Formula	System	Method	Remark	Center of gravity of the titanium d level in the conduction band referenced to the valence band maximum [eV]	Conduction-band Ti d-level bottom (VBM set to zero) [eV]	High-energy edge of the titanium d level in the conduction band, measured from the top of the valence band [eV]	Ti d-level filling in the conduction band [%]	Ti contribution to the Ti d-derived level in the conduction band [%]
Ti_Sn-doped Zn2SnO4 (P4122) at 12.5% site fraction, 1.5×10²¹ Ti/cm³	periodic neutral impurities, r2SCAN lattice of the undoped host, spin-orbit coupling neglected	HSE06 on r2SCAN geometries	not checked against measurements	4.91	4.70	5.07	0.0	76